Computed values

film of Er on GaP (001); DFT-r2SCAN; interfacial energy -3.62 J/m^2
film of TiSi on ZnSe (001); DFT-r2SCAN; interfacial energy 0.63 J/m^2
film of Nb3Pt on Si (111); DFT-r2SCAN; interfacial energy 0.13 J/m^2
film of Sb on GaAs (110); DFT-r2SCAN; interfacial energy 0.60 J/m^2
film of Lu3Si5 on Si (110), with As segregated at the interface; DFT-r2SCAN; interfacial energy 0.51 J/m^2
film of Ru on Ga2AsP (001); DFT-r2SCAN; interfacial energy 1.33 J/m^2
film of PtSn on β-Ga2O3 (100); DFT-r2SCAN; interfacial energy 1.50 J/m^2
TiSe on AlGaN2(0001); DFT-r2SCAN; interfacial energy 0.45 J/m^2